Computed values

WC run on zinc-blende ZnSe (space group F-43m), -1% uniaxial strain along [001] finished: mean electron effective mass = 0.09 m_e; vs experiment: unstrained ZnSe (cubic, F-43m): electron mass = 0.17 m_e
GGA-PBEsol run on B3 BeS finished: mean electron effective mass = 0.36 m_e
GGA-PBEsol run on TiSiC2 (space group R3m) (remark: doubtful) finished: mean electron effective mass = 0.78 m_e
DFT-LDA run on TiSiO4 (space group F-43m) finished: mean electron effective mass = 3.28 m_e
GGA-PBEsol run on InAl2BN4 (space group P-42m), -2% uniaxial strain along [001] finished: mean electron effective mass = 0.27 m_e
PBE+D3 run on antifluorite Li2Te (space group Fm-3m), uniaxially strained by +2.4% along [111], zero transverse strain (remark: doubtful) finished: mean electron effective mass = 0.31 m_e
PBE+D3 run on hexagonal CdS, at a pressure of 3 GPa finished: mean electron effective mass = 0.14 m_e; vs experiment: CdS (wurtzite, P63mc) at ambient pressure: electron mass = 0.205 m_e (single crystal, exciton magneto-absorption)
GGA-PBE run on rutile GeO2 finished: mean electron effective mass = 0.20 m_e
BLYP run on BaAlGeH (space group P3m1), -1% isotropic strain within the (0001) plane finished: mean electron effective mass = 0.38 m_e
DFT-LDA run on InAl3P4 (space group P-4m2) (remark: doubtful) finished: mean electron effective mass = 0.32 m_e
PBE+D3(BJ) run on fluorite CaF2, biaxially strained by -3% in the (001) plane, cell otherwise fixed finished: mean electron effective mass = 0.56 m_e
MS2 run on MgZn2O3 (space group I-4m2) finished: mean electron effective mass = 0.22 m_e
AM05 run on GaBP2 (space group P-4m2) (remark: doubtful: the gap is so narrow that the bands may be inverted) finished: mean electron effective mass = 0.25 m_e
PBE+D3(BJ) run on B3PN2 (space group Imm2) finished: mean electron effective mass = 0.31 m_e
DFT-LDA run on calcite CaCO3 (space group R-3c), at 20 GPa (remark: doubtful) finished: mean electron effective mass = 1.55 m_e
r²SCAN run on PbAs2O6 (space group P-31m) finished: mean electron effective mass = 0.37 m_e
DFT-LDA run on LiF (space group Fm-3m) finished: mean electron effective mass = 0.91 m_e
PBEsol+D3 run on ordered Cs0.75K0.25I (space group Pm-3m) finished: mean electron effective mass = 0.35 m_e
r²SCAN run on zinc-blende BP finished: mean electron effective mass = 0.31 m_e; vs experiment: electron mass = 0.67 m_e (zincblende, 300 K)
DFT-LDA run on ordered Sc0.5Al0.5N (space group R-3m), +1.6% isotropic strain within the (0001) plane finished: mean electron effective mass = 0.36 m_e
DFT-LDA run on ordered ZnS0.5Te0.5 (space group P3m1), at a pressure of 0.5 GPa finished: mean electron effective mass = 0.14 m_e
DFT-LDA run on CuAu-ordered GaAlN2 (space group P-4m2) finished: mean electron effective mass = 0.29 m_e
GGA-PBEsol run on ordered Na1.75Li0.25Se (space group P-43m) finished: mean electron effective mass = 0.23 m_e
PBE+D3(BJ) run on rock-salt KCl finished: mean electron effective mass = 0.45 m_e; vs experiment: electron mass = 0.92 m_e (rock salt, polaron mass)